First-principles data

Compound, Space group, Method, Electric field gradient (EFG) V_zz at rubidium nuclei [×10²¹ V/m²], Asymmetry parameter of the electric field gradient at Rb, Magnitude of C_Q(Rb) [MHz], Frequency of the uppermost Rb NQR line [MHz], Electric field gradient (EFG) V_zz at sodium nuclei [×10²¹ V/m²], Asymmetry parameter of the electric field gradient at Na
As2Ge2NaRb, "P3m1, trigonal", r2SCAN+rVV10, -7.66, 0.00, 24.7, 12.4, -0.088, 0.00